Q: What does SCAN+rVV10 give for a neutral S vacancy (site 3 of 4) in Nb2WVS8 [Pmm2] (24-atom cell)?
A: The mean density of states in a window of roughly ±0.4 eV centred on E_F is 0.540 states/eV per atom.

Q: What does r²SCAN give for a neutral Ag vacancy (10-fold site) in Ag5F3Br2 [C2/m] (30-atom cell)?
A: The mean radial displacement of the defect's first coordination shell (positive outward) is -0.031 Å and the maximum atomic displacement in the host lattice is 0.268 Å.

Q: What does BEEF-vdW give for Ni6AuIn4Bi [P-6m2]?
A: The mean density of states in a window of roughly ±0.4 eV centred on E_F is 0.618 states/eV per atom.

Q: What does HSEsol give for a (001)-oriented surface of Au5Zn2Ga2 [C2/m] (10.5 Å film) (remark: doubtful: it includes the strain energy of another functional's geometry)?
A: The surface energy σ is 0.68 J m-2.

Q: What does PBEsol give for a (100)-oriented surface of AgBGeO4 [I-4] (9.7 Å film)?
A: The theoretical direct gap E_g,dir is 1.956 eV.

Q: What does r2SCAN+SOC give for a (100)-oriented surface of PdPtGe [P4/nmm] (9.6 Å film) (remark: doubtful)?
A: The mean density of states in a window of roughly ±0.2 eV centred on E_F is 0.376 states/eV per atom.

Task: estimate the HISS result for an ultrathin sheet of WMoSSe3 [P21/m] (1 layer).
Answer: electron band mass 0.37 mₑ

Q: What does PBEsol give for substitutional Y in tantalum (Ta) [Im-3m] (1 in 32)?
A: The substitution energy E_sub is 1.82 eV.